Calculated properties

Y3Cu4Ge2Si2 (space group No. 71)
functional: r²SCAN
R at λ = 450 nm: 46 %
R at λ = 550 nm: 45 %
R at λ = 633 nm: 48 %
R at λ = 650 nm: 49 %

Sr12Mn6O23 (space group P-1)
functional: r2SCAN+U shifted to the HSE06 gap
zero-frequency electronic refractive index: 2.18
electronic dielectric constant: 4.77
n(589 nm): 2.36
optical anisotropy Δn in the long-wavelength limit: 0.014
birefringence value (Δn) at λ = 589 nm: 0.099
photon energy hν at the 1 per micron onset of direct absorption: 2.03 eV